DFT results

formula & space group & functional & magnetic moment [Bohr magnetons per atom] \\
\hline
TaMnPt14 & P4/mmm & DFT-r2SCAN & 0.00 \\
USc2Li3Se6 & C2/m, No. 12 & DFT-r2SCAN & 0.00 \\
monoclinic Mn$_{3}$ICl$_{7}$ & Cm & r2SCAN+U+rVV10 & 0.45 \\
trigonal KCd$_{2}$F$_{6}$ & P$\bar{3}$1m & DFT-r2SCAN & 0.11 \\
orthorhombic ZrFeAl & Amm2 & DFT-r2SCAN & 0.16 \\
monoclinic FrOsCl$_{6}$ & C2/c & r2SCAN+rVV10 & 0.00 \\
orthorhombic K$_{2}$FeC$_{4}$O$_{4}$ & Fddd & DFT-r2SCAN & 0.00 \\
cubic Sr$_{6}$CeO$_{8}$ & Fm$\bar{3}$m & DFT-r2SCAN & 0.00 \\
monoclinic Fr$_{2}$PuO$_{2}$Cl$_{4}$ & C2/m & r2SCAN+U & 0.22 \\
monoclinic Rb$_{2}$La$_{2}$PaSe$_{6}$ & C2/m & r2SCAN+rVV10 & 0.09 \\
monoclinic K$_{3}$Li$_{2}$ZnF$_{8}$ & C2/m & DFT-r2SCAN & 0.00 \\
monoclinic Pd$_{2}$CrTe$_{6}$ & C2/m & r2SCAN+rVV10 & 0.31 \\